| crystal | symmetry | system | method | remark | result |
|---|---|---|---|---|---|
| ordered Mg$_{0.25}$Cd$_{0.75}$O | P$\bar{4}$3m | $\mathrm{Cd_{i}}$ | r2SCAN with HSE06 band edges | further charges may be stable | transition level above valence band (+2/+1) 1.71 eV; transition level below conduction band (+2/+1) 0.12 eV; transition level above valence band (+1/0) 1.80 eV; transition level below conduction band (+1/0) 0.03 eV |
| SnTa$_{2}$O$_{6}$ | C2/c | $\mathrm{N_{O}}$, 8f site at (0.22, 0.06, 0.35), most favorable growth conditions for the defect | r2SCAN with HSE06 band edges | further charges may be stable | formation energy with Fermi level in mid gap 1.42 eV |